DFT results

## Ni8Ga in I4/mmm
r2SCAN results
near-Fermi-level density of states (DOS, window half-width ≈ 0.2 eV): 1.007 states/eV per atom
spin polarisation of the electronic states near the Fermi level: -62.78 %
maximum spin magnetic moment on a single atom: 0.609 Bohr magnetons

## ordered Pd4Te0.5S0.5 in P-4, biaxially strained by -2.4% in the (001) plane, cell otherwise fixed
r2SCAN results
near-Fermi-level density of states (DOS, window half-width ≈ 0.2 eV): 0.428 states/eV per atom
energy relative to the unstrained structure: 19.80 meV atom⁻¹
avg. in-plane stress (+ = tension): -8.852 GPa

## MnCo in Pmma, at 8 GPa
LDA (VWN) results
near-Fermi-level density of states (DOS, window half-width ≈ 0.2 eV): 0.949 states/eV per atom
average Fermi velocity: 2.884 10⁵ m/s

## L12 ZnPt3 in Pm-3m, at the lattice parameters of MnPt3
r2SCAN results
near-Fermi-level density of states (DOS, window half-width ≈ 0.2 eV): 0.851 states/eV per atom
average Fermi velocity: 4.575 10⁵ m/s

## Ti4N3 in Cmmm
PBEsol results
near-Fermi-level density of states (DOS, window half-width ≈ 0.2 eV): 0.504 states/eV per atom
Hill shear modulus: 129.2 GPa
E_Hill: 328.8 GPa
νH: 0.273
longitudinal wave velocity of the polycrystalline aggregate: 8.858 km/s
polycrystalline shear wave velocity: 4.952 km/s

## Zr4AgGa in I422, -0.8% axial strain in the [100] direction
LDA results
near-Fermi-level density of states (DOS, window half-width ≈ 0.2 eV): 1.160 states/eV per atom

## ZrW2SSe5 in P3m1
r2SCAN results
near-Fermi-level density of states (DOS, window half-width ≈ 0.2 eV): 0.315 states/eV per atom

## Nb2WMo in Cmm2
HSE06 results
near-Fermi-level density of states (DOS, window half-width ≈ 0.2 eV): 0.573 states/eV per atom
average Fermi velocity: 6.389 10⁵ m/s

## WMn2Pt in P4/mmm
WC results
near-Fermi-level density of states (DOS, window half-width ≈ 0.2 eV): 0.764 states/eV per atom
average Fermi velocity: 3.840 10⁵ m/s
spin polarisation of the electronic states near the Fermi level: -33.38 %
maximum spin magnetic moment on a single atom: 1.102 Bohr magnetons

## RuPt5 in Cmmm
r2SCAN+rVV10 results
near-Fermi-level density of states (DOS, window half-width ≈ 0.2 eV): 1.444 states/eV per atom

## Mo2RuNi in P4/mmm
rMS-RPBEl results
near-Fermi-level density of states (DOS, window half-width ≈ 0.2 eV): 0.613 states/eV per atom
average Fermi velocity: 5.122 10⁵ m/s

## MgLu3O in Pm-3m
SCAN+rVV10 results
remark: doubtful
near-Fermi-level density of states (DOS, window half-width ≈ 0.2 eV): 0.436 states/eV per atom

## NbNiGe in P63mc, on the lattice of ZrNiGe
r2SCAN+rVV10 results
near-Fermi-level density of states (DOS, window half-width ≈ 0.2 eV): 0.604 states/eV per atom

## Ag2Zr2Zn in I4/mmm
LDA results
near-Fermi-level density of states (DOS, window half-width ≈ 0.2 eV): 0.834 states/eV per atom

## RuNi2Cu in P-6m2, -1.5% uniaxial strain along [1-100]
r2SCAN+rVV10 results
near-Fermi-level density of states (DOS, window half-width ≈ 0.2 eV): 0.989 states/eV per atom
average Fermi velocity: 3.451 10⁵ m/s
direction-averaged ωp: 6.203 eV
bulk resistivity × MFP, directional mean: 6.414 10⁻¹⁶ Ω m²
energy relative to the unstrained structure: 2.014 meV atom⁻¹
uniaxial stress (tension positive): -3.885 GPa

## In4NP2As in R3m, at 4 GPa
HSE06 results
near-Fermi-level density of states (DOS, window half-width ≈ 0.2 eV): 0.041 states/eV per atom